Computed values

triclinic Ge4Se3S (P-1), oxygen-for-sulfur substitution (O_S), alloy with an ordered atomic arrangement
functional: HSE06
minimum O–Ge interatomic distance in charge state 0: 1.99 angstrom
off-center displacement of O (charge state 0): 0.52 angstrom